We ran PBE on Sn6TeS2Se3 (Cm) and found that its D_calc is 5.255 g/cm3, its nearest-neighbor distance averaged over all atoms is 2.789 Å, its unit cell dimension a is 17.92 Å, its unit-cell parameter b is 4.125 Å, its c lattice constant is 10.84 Å and its lattice parameter β (conventional cell) is 115.9 degrees.